Simulation summary

LiF(100), ligand transfer F* + SiI(CH3)3 → I* + SiF(CH3)3, which hands I to a top Li atom (originally bonded to 5 F), 1.18 nm² cell by rev-vdW-DF2//r2SCAN+rVV10 (remark: r2SCAN+rVV10 missed its lab check on barriers; the product has a lower form) => E_a,overall (largest rise from any state to a later one, incl. desorption) 1.45 eV
amorphous AlOF, ligand transfer F* + AlH(CH3)2 → H* + AlF(CH3)2, which hands H to a top Al atom (originally bonded to 4 F and 2 O), 1.39 nm² cell by r2SCAN+rVV10 (remark: this method missed its lab check on barriers; a higher saddle may lie on the way; a lower path may exist; a more strongly bound state lies off this path; one site of one small amorphous model; the barrier may be largely the molecule's release from another site; the ligand ends on another atom; the saddle may be that of another motion; the starting site has a lower form) => E_a,overall (largest rise from any state to a later one, incl. desorption) 2.18 eV
hydroxylated hexagonal-phase La2O3 (0001) (OH coverage = 10.0 nm⁻²), reaction O-H* + O-AlCl2* → (O)2AlCl* + HCl (later ligand exchange; following O-H* + AlCl3 → O-AlCl2* + HCl; the grafted Al is bonded to one O and one OH of the surface), surface supercell of 1.20 nm² by RPBE//r2SCAN+rVV10 (remark: r2SCAN+rVV10 missed its lab check on barriers; the products lie above the transition state; the saddle covers only part of the step) => E_a,overall incl. desorption (largest energy increase from any state to a later one) 1.52 eV
GaF3(01-12) at its fivefold site, ligand transfer F* + AlCl(CH3)2 → CH3* + AlFCl(CH3), which hands CH3 to a top Ga atom (originally bonded to 5 F), cell area 2.01 nm² by ωB97M-V//r2SCAN+rVV10 (remark: r2SCAN+rVV10 missed its lab check on barriers; a more strongly bound state lies off this path) => E_a,overall (largest rise from any state to a later one, incl. desorption) 2.31 eV
HfF4(100) slab, ligand transfer F* + Sn(acac)2 → acac* + SnF(acac), which hands acac to a top Hf atom (originally bonded to 6 F), cell area 1.52 nm² by r2SCAN+rVV10 (remark: this method missed its lab check on barriers; a lower path may exist; a more strongly bound state lies off this path; no saddle was found) => E_a,overall (largest rise from any state to a later one, incl. desorption) 0.64 eV
inward H diffusion at Cu(100), 15.4 hydrogen adatoms per square nanometer (9 per cell), all left on the surface but the most weakly bound, which moves from its best buried site no deeper than 2.15 Å to its best site 2.15 to 4.3 Å deep by BEEF-vdW on rescaled rev-vdW-DF2 geometries (remark: not checked against measurements; a host atom moved far off its site; metastable, as a structure with another adatom moved lies lower; the saddle leads to a state with another adatom moved) => effective barrier for the overall process, ZPE not included 0.69 eV
fluorinated hexagonal wurtzite (P6_3mc) ZnO(10-10) with 11.9 F/nm², ligand transfer F* + BCl3 → Cl* + BFCl2, which hands Cl to a top Zn atom (originally bonded to 4 F and 1 O; already with 1 Cl in place of as many F), cell area 1.34 nm² by r2SCAN+rVV10 (remark: this method missed its lab check on barriers; a barrierless path may exist; a more strongly bound state lies off this path; the saddle covers only part of the step; the surface is metastable, as it has a lower form) => E_a,overall (largest rise from any state to a later one, incl. desorption) 0.46 eV
P ingress at the Si-terminated (10-12) face of NbSi2, 1.0 phosphorus atoms nm⁻², surface to subsurface (depth ≤ 2.15 Å), most stable site in each region by BEEF-vdW on rescaled rev-vdW-DF2 geometries (remark: not checked against measurements; the saddle leads to a state with a displaced host atom) => effective barrier for the overall process, ZPE not included 3.67 eV